KNa₂BN₂ [I4/mmm, tetragonal] | r2SCAN + SOC | energy separation of the spin-split valence bands 0.00 meV | valence-band linear Rashba/Dresselhaus spin-splitting coefficient 0.00 eV Å | conduction-band spin splitting 0.00 meV | spin-splitting parameter α of the conduction band 0.00 eV Å
V₄GeC₂ [R-3m, rhombohedral] | r2SCAN meta-GGA | magnetization M 0.3 Bohr magnetons per atom
K₄Pa₃TaN₈ [R-3m, rhombohedral] | r2SCAN meta-GGA | hole effective mass in the ab plane 0.62 mₑ | c-axis hole effective mass 3.9 mₑ
Zn₇Ga₃ [C2/m, monoclinic] | r2SCAN meta-GGA (remark: metallic, and in good metals electrons carry most of the heat) | ratio of bulk modulus to shear modulus 2.93 | longitudinal acoustic velocity 3.84 km s⁻¹ | S-wave velocity V_S 1.86 km s⁻¹ | average acoustic velocity 2.09 km s⁻¹ | Debye temperature 249 K | amorphous limit of the lattice thermal conductivity 0.67 W/m-K
NiSe [R-3m, rhombohedral] | r2SCAN+rVV10 | color coordinate L* 84 | a* coordinate in CIELAB color space -3 | CIELAB b* 12 | CIELAB chroma C* 13
warwickite MgGaO(BO₃) | r2SCAN meta-GGA | mean Bader charge on magnesium atoms 1.77 e | mean Bader charge on gallium atoms 2.00 e | mean Bader charge on boron atoms 2.41 e | mean Bader charge on oxygen atoms -1.55 e
CrPd6Au5 [P2/m] | r2SCAN meta-GGA | slope of ln(magnetic moment) vs. ln(volume) 0.46 | incompressibility K 165 GPa
LaScAu₄ [P4/mmm, tetragonal] | r2SCAN meta-GGA | Fermi-level density of states 0.45 per eV per atom